Computed values

* GeCu₂O₄ in C2/c, monoclinic, -1.2% uniaxial strain along [100]: MACE-MPA-0+D3(BJ) (machine-learned potential) lowest Γ-point phonon frequency excluding acoustic modes (imaginary reported as negative) 95.86 cm-1
* Ge₂STe₃ in Cm, monoclinic: r2SCAN+D3(BJ) lowest Γ-point phonon frequency excluding acoustic modes (imaginary reported as negative) 48.23 cm-1
* H₄SnNCl₃ in R3, rhombohedral, at 3 GPa: r2SCAN+D3(BJ) lowest Γ-point phonon frequency excluding acoustic modes (imaginary reported as negative) 45.07 cm-1
* TaCu₂ in Immm, orthorhombic: HSE06 lowest Γ-point phonon frequency excluding acoustic modes (imaginary reported as negative) 111.2 cm-1
* Hf3ZrS5Te3 in P3m1: r2SCAN+D3(BJ) lowest Γ-point phonon frequency excluding acoustic modes (imaginary reported as negative) 13.96 cm-1
* CsPbGaCl₆ in P312, trigonal: PBEsol lowest Γ-point phonon frequency excluding acoustic modes (imaginary reported as negative) -29.00 cm-1, ⟨ε∞⟩ 2.971, polarization-averaged long-wavelength refractive index 1.724, double refraction (ne − no) -0.184
* Sr₂Ca₄TeSe₅ in C2, monoclinic, +2.25% shear strain between [100] and [010]: PBEsol lowest Γ-point phonon frequency excluding acoustic modes (imaginary reported as negative) 80.27 cm-1
* AgCuIn2Te4 in I-42m: PBEsol lowest Γ-point phonon frequency excluding acoustic modes (imaginary reported as negative) 36.70 cm-1
* HgYOSe in C2: r2SCAN (remark: doubtful) lowest Γ-point phonon frequency excluding acoustic modes (imaginary reported as negative) 15.30 cm-1, ⟨ε∞⟩ 6.910, polarization-averaged long-wavelength refractive index 2.629
* hexagonal Mn3Ge in P63/mmc, +2.4% biaxial strain in the (11-20) plane, other dimensions held: PET-OMat-S (machine-learned potential) lowest Γ-point phonon frequency excluding acoustic modes (imaginary reported as negative) 49.31 cm-1
* Y₆InBiO₂ in Fm3̄m, cubic, +1% uniaxial strain along [110]: PBEsol lowest Γ-point phonon frequency excluding acoustic modes (imaginary reported as negative) 64.44 cm-1
* chalcopyrite magnesium germanium diphosphide, -2% biaxial strain in the (100) plane: PBEsol lowest Γ-point phonon frequency excluding acoustic modes (imaginary reported as negative) 93.53 cm-1
* Cs2LiRhF6 in P-3m1: optB88-vdW lowest Γ-point phonon frequency excluding acoustic modes (imaginary reported as negative) 55.68 cm-1
* Ga₄As₂BiP in I4̄, tetragonal: PET-OMat-S (machine-learned potential) lowest Γ-point phonon frequency excluding acoustic modes (imaginary reported as negative) 62.11 cm-1
* KRhO₂ in Fd3̄m, cubic: PET-MAD-S 1.6 (machine-learned potential) lowest Γ-point phonon frequency excluding acoustic modes (imaginary reported as negative) 151.6 cm-1, κl,avg (300 K) 20.44 W/m-K, average lattice thermal conductivity of the isotopically pure crystal at room temperature 20.75 W/m-K
* MgCd₃S₄ in R3m, rhombohedral: r2SCAN lowest Γ-point phonon frequency excluding acoustic modes (imaginary reported as negative) 34.46 cm-1, κl,avg (300 K) 9.840 W/m-K, in-plane (⊥ c) lattice thermal conductivity at room temperature 11.13 W/m-K, average lattice thermal conductivity of the isotopically pure crystal at room temperature 10.21 W/m-K